Calculated properties

Within HSE06 hybrid DFT, interstitial Cu (Cu<sub>i</sub>) in monoclinic hafnium oxide (spin-polarized, total moment 1 μB at charge state +2 and 0 μB at charge state +1) (remark: one vibration describes it poorly; such values missed their lab check) is found to have a Huang–Rhys factor on the q = +2 potential energy surface, starting from the q = +1 structure of 80, a ħω_eff, charge state q = +2, along the +2/+1 configuration coordinate of 21 meV, a Huang–Rhys factor on the q = +1 potential energy surface, starting from the q = +2 structure of 76, a ħω_eff, charge state q = +1, along the +2/+1 configuration coordinate of 16 meV and an emission bandwidth at 0 K for electron capture by a center of charge +2 of 0.41 eV.